DFT results

With LDA, we obtain for (Mg + Sb)-doped rutile TiO2 (16-f.u. cell, Ti sites substituted with 1 Mg and 2 Sb) (lowest arrangement found, stress-free, space group Fmm2, the ideal rutile cell's axes a ≤ b) (remark: not checked against measurements; the rutile cell can't hold a distortion that may lower it; functionals disagree on whether it's polar; undoped rutile TiO2 comes out much too soft; includes local shifts around the defects) a mean Ti polar displacement ⟨ua⟩ of 0.000 Å, a polar displacement parallel to b averaged over titanium sites of 0.000 Å, an average polar displacement of Ti along c of 0.003 Å and an ionic polarisation using formal charges of 0.5 μC cm⁻².
Calculations on (Ga + P)-doped rutile TiO2 (16-f.u. cell, Ti sites substituted with 1 Ga and 1 P) (lowest arrangement found, stress-free, space group P1, the ideal rutile cell's axes a ≤ b) with GGA-PBEsol (remark: not checked against measurements; the rutile cell can't hold a distortion that may lower it; undoped rutile TiO2 comes out much too soft; includes local shifts around the defects) yield a mean Ti polar displacement ⟨ua⟩ of 0.021 Å, a polar displacement parallel to b averaged over titanium sites of 0.004 Å and an average polar displacement of Ti along c of 0.016 Å.
With LDA, we obtain for a (111) BaTiO3/CaTiO3 perovskite SL (3 and 1 cation planes in turn, stress-free, space group P1, pseudocubic axes a ≤ b ≤ c) (remark: not checked against measurements) a mean Ti polar displacement ⟨ua⟩ of 0.014 Å, a polar displacement parallel to b averaged over titanium sites of 0.036 Å and an average polar displacement of Ti along c of 0.154 Å.
With r2SCAN+rVV10, we obtain for perovskite CaTiO3 with 1 K for Ca and 1 Ta for Ti per 8 formula units (one quasi-random cell, stress-free, space group P1, pseudocubic axes a ≤ b ≤ c) (remark: not checked against measurements; the perovskite cell's tilts and polarity may come from its cation order; includes local shifts around the defects) a mean Ti polar displacement ⟨ua⟩ of 0.016 Å, a polar displacement parallel to b averaged over titanium sites of 0.032 Å and an average polar displacement of Ti along c of 0.067 Å.